LaRhAl2 in Cmcm; DFT-PBEsol; near-Fermi-level density of states (DOS, window half-width ≈ 0.2 eV) 0.515 states/eV per atom; modulus of rigidity (Hill average) 37.91 GPa; Young's modulus (Voigt–Reuss–Hill average) 98.81 GPa; Hill-averaged Poisson ratio 0.303; longitudinal wave velocity of the polycrystalline aggregate 4.657 km s⁻¹; aggregate shear-wave velocity VS 2.475 km s⁻¹
rhombohedral RuIrNi₂Al₄ in R3̄m, #166; DFT-PBEsol; near-Fermi-level density of states (DOS, window half-width ≈ 0.2 eV) 0.529 states/eV per atom; elastic constant C11 318.9 GPa; elastic constant C12 161.9 GPa; elastic constant C13 118.4 GPa; elastic constant C33 361.3 GPa; elastic constant C44 37.29 GPa
orthorhombic TaAlB in Cmcm, #63, (0 0 1) surface, 4.6 Å thin film; r2SCAN+SOC (remark: doubtful); near-Fermi-level density of states (DOS, window half-width ≈ 0.2 eV) 0.353 states/eV per atom
SrAgCu2 in R3m; DFT (LDA); near-Fermi-level density of states (DOS, window half-width ≈ 0.2 eV) 0.384 states/eV per atom; average Fermi velocity 6.961 10⁵ m/s